{"compound": "Ni3Ga2S2", "space_group": "R-3m, rhombohedral", "method": "r²SCAN", "absorption cross section per particle volume (C_abs/V) for a small sphere immersed in water, 400 to 700 nm [μm²/μm³]": 15, "absorption cross section per particle volume (C_abs/V) for a small sphere immersed in water, 700 to 1350 nm [μm²/μm³]": 8.0}
{"compound": "PdGe", "space_group": "P63/mmc", "method": "r²SCAN", "absorption cross section per particle volume (C_abs/V) for a small sphere immersed in water, 400 to 700 nm [μm²/μm³]": 21, "absorption cross section per particle volume (C_abs/V) for a small sphere immersed in water, 700 to 1350 nm [μm²/μm³]": 6.2}
{"compound": "Cu2MnGaS4", "space_group": "I-42m, tetragonal", "method": "r²SCAN", "absorption cross section per particle volume (C_abs/V) for a small sphere immersed in water, 400 to 700 nm [μm²/μm³]": 3.3, "absorption cross section per particle volume (C_abs/V) for a small sphere immersed in water, 700 to 1350 nm [μm²/μm³]": 16}
{"compound": "Sc2TiIr5B2", "space_group": "P4/mbm", "method": "r²SCAN", "absorption cross section per particle volume (C_abs/V) for a small sphere immersed in water, 400 to 700 nm [μm²/μm³]": 8.8, "absorption cross section per particle volume (C_abs/V) for a small sphere immersed in water, 700 to 1350 nm [μm²/μm³]": 3.5}
{"compound": "Cs2CoBr4Cl2", "space_group": "Immm", "method": "r2SCAN+U+rVV10", "absorption cross section per particle volume (C_abs/V) for a small sphere immersed in water, 400 to 700 nm [μm²/μm³]": 7.2, "absorption cross section per particle volume (C_abs/V) for a small sphere immersed in water, 700 to 1350 nm [μm²/μm³]": 19}
{"compound": "Nb3Ru4Ga", "space_group": "R-3m", "method": "r²SCAN", "absorption cross section per particle volume (C_abs/V) for a small sphere immersed in water, 400 to 700 nm [μm²/μm³]": 6.9, "absorption cross section per particle volume (C_abs/V) for a small sphere immersed in water, 700 to 1350 nm [μm²/μm³]": 3.0}
{"compound": "BaNiHfS3", "space_group": "Cmcm, orthorhombic", "method": "r²SCAN", "absorption cross section per particle volume (C_abs/V) for a small sphere immersed in water, 400 to 700 nm [μm²/μm³]": 12, "absorption cross section per particle volume (C_abs/V) for a small sphere immersed in water, 700 to 1350 nm [μm²/μm³]": 2.4}
{"compound": "Sc4Pd2PtAg", "space_group": "R-3m", "method": "r²SCAN", "absorption cross section per particle volume (C_abs/V) for a small sphere immersed in water, 400 to 700 nm [μm²/μm³]": 31, "absorption cross section per particle volume (C_abs/V) for a small sphere immersed in water, 700 to 1350 nm [μm²/μm³]": 6.3}
{"compound": "LiCaAlSi2", "space_group": "I-4m2", "method": "r²SCAN", "absorption cross section per particle volume (C_abs/V) for a small sphere immersed in water, 400 to 700 nm [μm²/μm³]": 10, "absorption cross section per particle volume (C_abs/V) for a small sphere immersed in water, 700 to 1350 nm [μm²/μm³]": 5.0}
{"compound": "YMnRu", "space_group": "Imma, orthorhombic", "method": "r²SCAN", "absorption cross section per particle volume (C_abs/V) for a small sphere immersed in water, 400 to 700 nm [μm²/μm³]": 14, "absorption cross section per particle volume (C_abs/V) for a small sphere immersed in water, 700 to 1350 nm [μm²/μm³]": 4.5}
{"compound": "Pd8Ga2P", "space_group": "C2/m, monoclinic", "method": "r²SCAN", "absorption cross section per particle volume (C_abs/V) for a small sphere immersed in water, 400 to 700 nm [μm²/μm³]": 18, "absorption cross section per particle volume (C_abs/V) for a small sphere immersed in water, 700 to 1350 nm [μm²/μm³]": 5.4}
{"compound": "Ta2Ni7", "space_group": "C2/m, monoclinic", "method": "r²SCAN", "absorption cross section per particle volume (C_abs/V) for a small sphere immersed in water, 400 to 700 nm [μm²/μm³]": 11, "absorption cross section per particle volume (C_abs/V) for a small sphere immersed in water, 700 to 1350 nm [μm²/μm³]": 3.5}